{"compound": "orthorhombic ordered Mg0.5Zn0.5O", "space_group": "Pmc21, No. 26", "system": "gold at an interstitial site, chemically ordered alloy", "method": "DFT-r2SCAN", "Bader charge on Au for defect charge state q = +2 [e]": 0.55, "Bader charge on Au for defect charge state q = +1 [e]": 0.22}